Computed values

HSE run on monoclinic C11H12N4 (C2/c) finished: calculated VBM–CBM gap = 4.64 eV
r²SCAN run on cubic Ba2CaPdO6 (Fm-3m) finished: 450 nm reflectance = 15 %, 550 nm reflectance = 12 %, 633 nm reflectance = 5 %, 650 nm reflectance = 4 %
r2SCAN+rVV10 shifted to the HSE06 gap run on orthorhombic ZrSnF6 (Cmme) finished: long-wavelength refractive index = 1.73, ε∞ = 3.01, n(589 nm) = 1.76, birefringence in the long-wavelength limit = 0.043, birefringence at 589 nm = 0.049, Vd = 35
r²SCAN run on orthorhombic La4Sn (Imma) finished: N_5d(EF) of La in states/(eV·La atom) = 1.16, N_4f(EF) of La in states/(eV·La atom) = 0.14, N_5s(EF) of Sn in states/(eV·Sn atom) = 0.019, N_5p(EF) of Sn in states/(eV·Sn atom) = 0.23